Simulation summary

Within r2SCAN+rVV10, rhombohedral LaZrSb2 (R-3m) is found to have a ρλ along the worst axis of 20.2 ×10⁻¹⁶ Ω m².
Within DFT-r2SCAN, orthorhombic Sc3CoC4 (Immm) is found to have a ρλ along the worst axis of 74.1 ×10⁻¹⁶ Ω m².
Within DFT-r2SCAN, monoclinic IrPt5 (C2/m) is found to have a ρλ along the worst axis of 8.22 ×10⁻¹⁶ Ω m².
tetragonal La2Rh4InGe3 (P-4m2) was studied in DFT-r2SCAN, where its ρλ along the worst axis equals 30.8 ×10⁻¹⁶ Ω m².
Rb2GaTe3O12 (R-3m) was studied in DFT-r2SCAN, where its ρλ along the worst axis equals 91.3 ×10⁻¹⁶ Ω m² and its current spin polarization equals -100 %.
Within DFT-r2SCAN, rhombohedral Ba2RhIrZn6 (R-3m) is found to have a ρλ along the worst axis of 26.5 ×10⁻¹⁶ Ω m².
rhombohedral CaPt2Zn (R-3m) was studied in DFT-r2SCAN, where its ρλ along the worst axis equals 25.4 ×10⁻¹⁶ Ω m².
Within DFT-r2SCAN, tetragonal Ta2NbMo (P4/mmm) is found to have a ρλ along the worst axis of 5.74 ×10⁻¹⁶ Ω m².
hexagonal Sc2NiAs2 (P63mc) was studied in DFT-r2SCAN, where its ρλ along the worst axis equals 234 ×10⁻¹⁶ Ω m².
tetragonal Sc2IrAgC (P4/mmm) was studied in DFT-r2SCAN, where its ρλ along the worst axis equals 27.8 ×10⁻¹⁶ Ω m².
Within DFT-r2SCAN, orthorhombic ScRhIrGa (Pmmm) is found to have a ρλ along the worst axis of 47.8 ×10⁻¹⁶ Ω m².
Within DFT-r2SCAN, tetragonal Ca2Pt7ZnP3 (I-4m2) is found to have a ρλ along the worst axis of 104 ×10⁻¹⁶ Ω m².
orthorhombic CrCoNiRh (Pmmm) was studied in DFT-r2SCAN, where its ρλ along the worst axis equals 10.2 ×10⁻¹⁶ Ω m² and its current spin polarization equals 60 %.
orthorhombic Co6Ga5Al (Cmmm) was studied in DFT-r2SCAN, where its ρλ along the worst axis equals 24.8 ×10⁻¹⁶ Ω m².
tetragonal La2Pd4PtGe3 (P-4m2) was studied in DFT-r2SCAN, where its ρλ along the worst axis equals 31.6 ×10⁻¹⁶ Ω m².
tetragonal Ti5RuPd4 (P4/mmm) was studied in DFT-r2SCAN, where its ρλ along the worst axis equals 44.3 ×10⁻¹⁶ Ω m² and its current spin polarization equals 4 %.
orthorhombic Zr6C2O (Pnnm) was studied in DFT-r2SCAN, where its ρλ along the worst axis equals 47.2 ×10⁻¹⁶ Ω m².
Within DFT-r2SCAN, CuAg12In3 (P4/mmm) is found to have a ρλ along the worst axis of 12.4 ×10⁻¹⁶ Ω m².
Within DFT-r2SCAN, monoclinic Y2Pd2Al3 (C2/m) is found to have a ρλ along the worst axis of 28.1 ×10⁻¹⁶ Ω m².
Ca3Ni3Ga (Cmcm) was studied in DFT-r2SCAN, where its ρλ along the worst axis equals 35.7 ×10⁻¹⁶ Ω m².
Within DFT-r2SCAN, CaCu2AlS4 (I-42m) is found to have a ρλ along the worst axis of 277 ×10⁻¹⁶ Ω m².
Ag4Au7Ga (P-1) was studied in DFT-r2SCAN, where its ρλ along the worst axis equals 19.8 ×10⁻¹⁶ Ω m².
Within DFT-r2SCAN, monoclinic MgPd2Ag6 (C2/m) is found to have a ρλ along the worst axis of 12.5 ×10⁻¹⁶ Ω m².
Within r2SCAN+rVV10, monoclinic BiP (C2/m) is found to have a ρλ along the worst axis of 256 ×10⁻¹⁶ Ω m².
Within DFT-r2SCAN, Nb5Ru6Ga (C2/m) is found to have a ρλ along the worst axis of 27.6 ×10⁻¹⁶ Ω m².
Within DFT-r2SCAN, orthorhombic Sc5TaIr6 (Immm) is found to have a ρλ along the worst axis of 54.9 ×10⁻¹⁶ Ω m².
L10 MnGa (P4/mmm) was studied in DFT-r2SCAN, where its ρλ along the worst axis equals 26.2 ×10⁻¹⁶ Ω m².
Within DFT-r2SCAN, Y2Ir3CuGa4 (P-4m2) is found to have a ρλ along the worst axis of 29.1 ×10⁻¹⁶ Ω m².
tetragonal Pd6AlSn (P4/mmm) was studied in DFT-r2SCAN, where its ρλ along the worst axis equals 13.8 ×10⁻¹⁶ Ω m².
hexagonal BaPtP (P-6m2) was studied in DFT-r2SCAN, where its ρλ along the worst axis equals 124 ×10⁻¹⁶ Ω m².
Within DFT-r2SCAN, monoclinic Ba3In3Ga (C2/m) is found to have a ρλ along the worst axis of 167 ×10⁻¹⁶ Ω m².
tetragonal LaMg9Ag2 (I41/amd) was studied in DFT-r2SCAN, where its ρλ along the worst axis equals 31.2 ×10⁻¹⁶ Ω m².